Calculated properties

At the TM level, Sn$_3$Si$_2$C$_3$ (space group Fmm2, No. 42) (on the lattice of Ge3Si2C3) shows a theoretical bandgap energy of 0.0 eV. According to HSE06, AgCuScY (space group P4mm, No. 99) (remark: doubtful: it includes the strain energy of another functional's geometry) has a formation energy per atom of -0.3 eV per atom. According to r2SCAN, SnCu$_2$Au$_2$Sb (space group I4mm, No. 107) (-2% biaxial strain in the (001) plane) has a cell length a of 4.126 Å, a lattice constant c of 12.83 Å, a mass per unit volume of 11.57 g/cm^3, an average nearest-neighbor distance of 2.702 Å, a minimum first-shell coordination distance d$_{min}$ of Sb of 2.816 Å and a maximum first-shell bond length around antimony of 2.925 Å. At the PBEsol level, PtCu3 (space group Pm-3m) (+1.2% biaxial strain in the (001) plane) shows a mean atomic volume of 12 A^3/atom.